First-principles data

Ti5Fe8Ge3 (space group No. 221)
functional: r2SCAN
volume: 12 Å³/atom